MgYAu$_{2}$Zn$_{2}$ [P$\bar{3}$m1, #164] by SCAN+rVV10 -> volume per atom 18.3 Å³/atom
Ba4CaSe5 [R-3m], +3.38% shear strain between [0001] and [1-100] by r2SCAN meta-GGA -> calculated band gap E$_{g}$ 2.26 eV
Sc2InGaN4 [P3m1], +0.8% uniaxial strain along [0001] by DFT (PBEsol) -> strain energy per atom 0.202 meV per atom, uniaxial tensile stress (negative in compression) 0.727 GPa
HfSe$_{2}$ [Pca2$_{1}$, #29] by HSE06 hybrid DFT (remark: without LO-TO splitting) -> maximum zone-center phonon frequency (no LO-TO splitting) 235 cm⁻¹